HSE06 gives the (11-20) surface of rhombohedral Cd4ZnSeTe4 (R3m, no. 160) (8.9 Å film) a calculated smallest direct gap of 2.196 eV. r2SCAN+SOC predicts that Ba substituting for K in K2HfNbO6 (Fm-3m) (1 in 8) (remark: doubtful: it includes the strain energy of another functional's geometry) has a ΔE_sub of -4.86 eV. r2SCAN+D3(BJ) predicts that a two-dimensional structure of trigonal TiP2O6F2 (P-3m1, no. 164) (1 layer) has a cleavage energy E_cl of 0.28 J/m2. HISS gives Au substituting for Ti in Ti2C (I41/amd) (1 in 16) an electronic DOS in a window of about ±0.4 eV centered on the Fermi energy of 0.431 states/eV per atom. r2SCAN gives CuMoO4 (Cmcm) a magnetic moment of 0.17 Bohr magnetons per atom. r2SCAN+rVV10 gives Sc substituting for Hf in HfTe5 (Cmcm) (1 in 6) (remark: doubtful) a ΔE_sub of -0.42 eV. PBEsol predicts that a neutral Sn antisite on the Se site (7-fold site) in monoclinic Cs2SrSn2Se4 (C2/m, no. 12) (27-atom cell) has a net spin magnetic moment per cell of 2 Bohr magnetons and a highest spin magnetic moment among all atomic sites of 0.567 Bohr magnetons. MS0 predicts that the (100) surface of tetragonal TaVSi (P4/nmm, no. 129) (15.8 Å film) has a work function Φ of 4.30 eV. r2SCAN predicts that Hg substituting for Ag in AgZn2AlTe4 (I-42m) (1 in 4) has a lattice parameter along the a axis of 6.277 Å, a lattice constant c of 12.22 Å, an average bond length at the dopant site (4 nearest neighbors) of 2.922 Å and an atomic volume change ΔΩ/Ω_0 of 1.672 %. HSE06+D3 gives a sheet of Sn2Se3Te (Pm) (1 layer) a calculated smallest direct gap of 0.723 eV. AM05 gives orthorhombic Zr3Pd2Pt2As4 (Fmm2, no. 42) (remark: doubtful: it includes the strain energy of another functional's geometry) a ΔE_f of -0.73 eV per atom. HSE06 predicts that the (001) surface of monoclinic ThPo2Br2 (C2/m, no. 12) (13.5 Å film) (remark: doubtful: the gap is so narrow that the bands may be crossed or inverted) has a calculated smallest direct gap of 0.298 eV. MS-PBEl predicts that the (101) surface of tetragonal SrZn2As2 (I4/mmm, no. 139) (11.5 Å film) has a calculated bandgap energy of 0.85 eV. r2SCAN predicts that hexagonal YIr3AlB (P63/mmc, no. 194) has an atomic volume of 15.3 Å³ per atom. LDA gives the (0001) surface of hexagonal Pt3Pd (P63/mmc, no. 194) (7.0 Å film) a work function Φ of 6.11 eV. HSE06 gives the (111) surface of L12 Pt3Sn (Pm-3m, no. 221) (6.9 Å film) (remark: doubtful: it includes the strain energy of another functional's geometry) a γ_surf of 1.48 J/m2. PBEsol predicts that orthorhombic Pt2GeBi (Pbcm, no. 57) has a frequency of the lowest Γ-point optical mode (negative values denote imaginary frequencies) of 25.50 cm^-1. HISS gives the (100) surface of orthorhombic Cd3Zn2S3Se2 (Imm2, no. 44) (8.1 Å film) a calculated smallest direct gap of 2.892 eV. HSEsol gives the (100) surface of CaRuBN (P4/nmm) (3.6 Å film) (remark: doubtful: it includes the strain energy of another functional's geometry) a γ_surf of 1.82 J/m2. r2SCAN gives orthorhombic CsPbI2Cl (Pmn21, no. 31) a ⟨d_NN⟩ for Cl of 2.854 Å. HSE06 gives a neutral O vacancy (next to 1 B) in Ba2PbB6O12 (R-3) (42-atom cell) a calculated largest gap near E_F of 3.464 eV and a calculated HOMO-LUMO gap of 3.464 eV. HSE06 gives triclinic ZnCd4S4Se (P1, no. 1) a density of 4.807 g/cc, an average nearest-neighbor distance of 2.464 Å, a lattice parameter along the a axis of 5.851 Å, a b of 7.139 Å, a lattice constant c of 7.157 Å and a mean nearest-neighbour (NN) distance of cadmium for a coordination number of 4 of 2.569 Å. BLYP predicts that a (001) thin film of ScNbGe (about 7 Å thick (on the ordered crystal's own axes), with As for the outermost Sc) (remark: doubtful) has a work function Φ of 4.02 eV. SevenNet-0 (machine-learned potential) predicts that the (10-10) surface of hexagonal Sc3CoIn3Ge2 (P-62m, no. 189) (18.2 Å film) has a γ_surf of 0.76 J/m2.